Computed values

| compound | space group | system | method | remark | substitution energy [eV] |
|---|---|---|---|---|---|
| YCu4Ga6 | P-6m2 | Al atom occupying a Ga lattice site (Al_Ga) (12-fold site), on 1 of 18 sublattice sites | DFT (LDA) | doubtful: it includes the strain energy of another functional's geometry | -0.14 |
| W2TiMoSe8 | Pmm2 | Br atom occupying a Se lattice site (Br_Se) (next to 1 Mo and 2 W), on 1 of 16 sublattice sites | r2SCAN+rVV10 | - | 0.62 |
| Al6Ge5 | R-3c | Mg atom occupying a Ge lattice site (Mg_Ge) (4-fold site), on 1 of 20 sublattice sites | PET-OMAD-S (machine-learned potential) | - | 1.34 |
| CaCo4P2 | P42/mnm | Zr substituting for Ca, 1 in 4 | DFT (LDA) | doubtful: it includes the strain energy of another functional's geometry | -0.95 |
| A15 niobium-germanium | - | Au atom occupying a Nb lattice site (Au_Nb), on 1 of 24 sublattice sites | r2SCAN+rVV10 | - | 0.03 |
| Ni2In-type MnCoGe | - | Pd atom occupying a Co lattice site (Pd_Co), on 1 of 12 sublattice sites | GAM | doubtful: it includes the strain energy of another functional's geometry | 0.01 |
| RuAgF6 | P-31c | Co atom occupying a Ru lattice site (Co_Ru), on 1 of 6 sublattice sites | optB88-vdW | doubtful: it includes the strain energy of another functional's geometry | 0.98 |
| magnesium acetylide | P4_2/mnm | Cu atom occupying a Mg lattice site (Cu_Mg), on 1 of 16 sublattice sites | hybrid DFT (HSE06) | doubtful: it includes the strain energy of another functional's geometry | 2.90 |
| Y2AuZn3Ga4 | C222 | Cd atom occupying a Ga lattice site (Cd_Ga) (site 1 of 3), on 1 of 12 sublattice sites | SOGGA11 | doubtful: it includes the strain energy of another functional's geometry | 0.39 |
| Hf2Zr3C5 | C2/m | O atom occupying a C lattice site (O_C) (next to 4 Hf and 2 Zr), on 1 of 15 sublattice sites | hybrid DFT (HSE06) | - | -4.45 |
| CaNb6Sn6 | P6/mmm | Cd atom occupying a Sn lattice site (Cd_Sn) (site 1 of 3), on 1 of 12 sublattice sites | r2SCAN+SOC | doubtful: it includes the strain energy of another functional's geometry | 1.45 |
| K2HTiF7 | P21/m | Bi substituting for Ti, 1 in 4 | DFT (r2SCAN) | - | 8.24 |